Computed values

At the RS-DDH level, a Pb dopant on a Ga site in chalcopyrite silver thiogallate (space group I-42d) (1/16 substitution) shows a calculated gap between filled and empty levels of 0.782 eV, a net spin moment of the cell of 1 μB and a largest spin moment on one atom of 0.137 μB.
According to HSE06, a neutral Zr-site vacancy (next to 6 N) in Zr₈Ge₂C₃N₃ (space group P-3m1) (periodic cell with 48 atoms) has a density of states within about 0.4 eV of the Fermi level of 0.236 states/eV per atom.
According to r2SCAN, a neutral Pt-site vacancy (next to 6 Ca and 3 Sn) in CaPtSn (space group P31m) (periodic cell with 27 atoms) has a mean outward shift of the defect site's first shell of neighbours of 0.021 Å and a largest shift of a host atom of 0.058 Å.
At the PBEsol level, Au substituting for Pt in RhPt2ZnO6 (space group Cmmm) (1 in 6) (remark: doubtful: the k-mesh, or the interpolation on it, may be too coarse) shows a net spin moment of the cell of 0.115 μB and a largest spin moment on one atom of 0.032 μB.
According to HSE06, a (010)-oriented Sr₂CaIr surface (space group Pnma) (film 14.5 angstroms in thickness) (remark: doubtful: it includes the strain energy of another functional's geometry) has a surface energy of 0.39 J/m².
According to OFR2, a Ga dopant on a Si site (site 2 of 5) in SnSi₅ (space group Cmc2₁) (1/30 substitution) has a density of states within about 0.4 eV of the Fermi level of 0.080 states/eV per atom.
At the r2SCAN level, the (001) surface of TiNbSi4 (space group C2/m) (14.3 Å film) shows a density of states within about 0.2 eV of the Fermi level of 0.438 states/eV per atom.
According to OFR2, neutral interstitial Zr in Zr₇In (space group Fm-3m) (periodic cell with 32 atoms) has a density of states within about 0.4 eV of the Fermi level of 1.261 states/eV per atom.
According to LDA, the (110) surface of Ti2MoCu (space group P4/mmm) (6.7 Å film) has a work function of 4.24 eV.
At the MS-B86bl level, a Mn dopant on a Cu site in L12 Au₃Cu (dopant: Mn, 25%) shows a density of states within about 0.4 eV of the Fermi level of 0.306 states/eV per atom, a spin polarisation near the Fermi level of -9.55 %, a net spin moment of the cell of 4.709 μB and a largest spin moment on one atom of 4.257 μB.
According to r2SCAN, a neutral Cd-site vacancy in Rb₂CdSnTe₄ (space group I-42m) (periodic cell with 32 atoms) has a mean outward shift of the defect site's first shell of neighbours of 0.159 Å and a largest shift of a host atom of 0.201 Å.
At the PBEsol level, KNa₃H₄S₄ (space group P1) shows a mean electron effective mass of 0.44 electron masses.
At the HSE06 level, an In dopant on an Y site in yttrium hexaboride (YB₆) (space group Pm-3m) (1/8 substitution) shows a substitution energy of 4.11 eV.
According to rVV10, Ti₅RhPd₄ (space group P4/mmm) has a density of states within about 0.2 eV of the Fermi level of 1.265 states/eV per atom.
According to GAM, Zn substituting for In (site 2 of 5) in In5AlAs4Sb2 (space group P3m1) (1 in 15) has a substitution energy of 0.54 eV.
According to PBEsol, the (100) surface of CsThS2F (space group P21/m) (7.9 Å film) has a calculated smallest direct gap of 3.139 eV.
At the rev-vdW-DF2 level, TiAl (space group P3m1) shows a density of states within about 0.4 eV of the Fermi level of 0.890 states/eV per atom.
At the PET-MAD-S 1.6 (machine-learned potential) level, BaTiS₄ (space group C2/c) (remark: without LO-TO splitting) shows a highest zone-center phonon frequency of 513 cm⁻¹.
At the r²SCAN+D3(BJ) level, a freestanding sheet of TaGeTe₄ (space group Cmc2₁) (number of layers: 2) shows a cleavage energy of 0.40 J/m².
According to SevenNet-0 (machine-learned potential), WMo₂CrN₄ (space group P3m1) has a formation energy of -0.39 eV per atom.
According to PBEsol, a neutral Ru-on-Yb antisite defect in YbRu₂P₂ (space group I4/mmm) (periodic cell with 25 atoms) (remark: doubtful: the average over energy may be far from the value at the Fermi level itself, and can even change the other way) has a density of states within about 0.4 eV of the Fermi level of 1.899 states/eV per atom.
According to PBEsol, a (001)-oriented NaCuZrTe₃ surface (space group Pnma) (film 5.4 angstroms in thickness) (remark: doubtful: the gap is so narrow that the bands may be crossed or inverted) has a calculated smallest direct gap of 0.141 eV.
At the HSEsol level, a (100) film of BaGaAlTe4 (about 8 Å thick (on the ordered crystal's own axes)) shows an ionization potential of 5.92 eV.
According to r2SCAN, a (010)-oriented HgZn₂SSe₂ surface (space group Imm2) (film 4.0 angstroms in thickness) has a surface energy of 0.28 J/m².